Computed values

AgHg2InTe4 [I-42m], at 300 K by r2SCAN+rVV10 -> lattice thermal conductivity within one 100 nm grain (a) 0.53 W/(m K), lattice thermal conductivity within one 100 nm grain (b) 0.53 W/(m K), lattice thermal conductivity within one 100 nm grain (c) 0.40 W/(m K)
Ca2BN2H [Pnma], at 300 K by DFT-r2SCAN -> cubic forces at classical thermal displacements percent of harmonic 17, four phonon percent of heat carrying phonons scattering 15, tunnelling percent of conductivity 6
C3H11AlOSi [C2/c], hole carriers by r2SCAN+SOC (remark: The holes are so heavy that they may hop rather than move in bands, which the calculation assumes) -> Seebeck coefficient at 900 K (doping 1e+18 per cm³) 780 μV/K, Seebeck coefficient at 900 K (doping 1e+19 per cm³) 581 μV/K, Seebeck coefficient at 900 K (doping 1e+20 per cm³) 382 μV/K, Seebeck coefficient at 900 K (doping 1e+21 per cm³) 179 μV/K
Mg3BN3 [P4/mmm] by DFT-r2SCAN -> strongest Raman line 1059 cm-1, strongest Raman line percent of area 52, strongest Raman line efficiency 3400 ×10⁻⁹ per cm per sr, total Raman efficiency 6500 ×10⁻⁹ per cm per sr, mean electronic permittivity 4.65
Na2MgSiO4 [Pc], at 600 K by DFT-r2SCAN -> lattice thermal conductivity within one 100 nm grain (a) 2.6 W/(m K), lattice thermal conductivity within one 100 nm grain (b) 2.2 W/(m K), lattice thermal conductivity within one 100 nm grain (c) 2.9 W/(m K)
Sr2GeO4 [Fddd], at 300 K by DFT-r2SCAN -> cubic forces at classical thermal displacements percent of harmonic 17, four phonon percent of heat carrying phonons scattering 5, tunnelling percent of conductivity 7
Ag2Ga2SeS3 [C2] by DFT-r2SCAN (remark: signs depend on the cell's orientation) -> ions' part of the Pockels coefficient (r32) -1.19 pm/V, ions' part of the Pockels coefficient (r43) -0.93 pm/V, ions' part of the Pockels coefficient (r12) 1.24 pm/V, ions' part of the Pockels coefficient (r52) -0.78 pm/V, ions' part of the Pockels coefficient (r61) 0.92 pm/V, ions' part of the Pockels coefficient (r41) -0.77 pm/V
double perovskite Ba2CaTeO6, conduction-band electrons by HSE06+SOC -> Seebeck coefficient at 300 K (doping 1e+18 per cm³) -390 μV/K, Seebeck coefficient at 300 K (doping 1e+19 per cm³) -201 μV/K, Seebeck coefficient at 300 K (doping 1e+20 per cm³) -63 μV/K
BaNiNpO6 [C2], at 300 K by r2SCAN+U -> frequency below which heat is carried in 100 nm grains (50%) 54 cm-1, frequency below which heat is carried in 100 nm grains (90%) 253 cm-1
CoAsO4 [I41md] by r2SCAN+U -> hole Frohlich coupling 2.52, hole polaron binding 180 meV, hole polaron mass 5.5 m_e, mean longitudinal polar phonon 69 meV
C4H8Li2O8 [P-1], conduction-band electrons by HSE06+SOC -> Seebeck coefficient at 600 K (doping 1e+18 per cm³) -721 μV/K, Seebeck coefficient at 600 K (doping 1e+19 per cm³) -523 μV/K, Seebeck coefficient at 600 K (doping 1e+20 per cm³) -324 μV/K, Seebeck coefficient at 600 K (doping 1e+21 per cm³) -117 μV/K
BaSrMgAsP [Cmc21] by r2SCAN+rVV10 -> mean phonon frequency (Ba) 82 cm-1, mean phonon frequency (Sr) 119 cm-1, mean phonon frequency (Mg) 232 cm-1, mean phonon frequency (As) 135 cm-1, mean phonon frequency (P) 217 cm-1
Sr3Sc2TeO9 [P-3m1] by DFT-r2SCAN -> calculated least direct gap 4.21 eV, calculated band gap with spin-orbit coupling 4.13 eV
Ni2P2O7 [C2/m] by DFT-HSE06 -> electronic permittivity 3.10, refractive index 1.76, birefringence 0.026, reflectance below the gap 0.076, electronic polarisability 11.4 Å³ per formula unit
C6H12N2S2 [P2_1/c] by r2SCAN+rVV10 -> mean on site force constant (C) 732 N/m, mean on site force constant (H) 232 N/m, mean on site force constant (N) 692 N/m, mean on site force constant (S) 235 N/m
ordered BeSe0.5S0.5 [I-42d], conduction-band electrons by HSE06+SOC -> Seebeck coefficient at 300 K (doping 1e+18 per cm³) -464 μV/K, Seebeck coefficient at 300 K (doping 1e+19 per cm³) -270 μV/K, Seebeck coefficient at 300 K (doping 1e+20 per cm³) -103 μV/K, Seebeck coefficient at 300 K (doping 1e+21 per cm³) -25 μV/K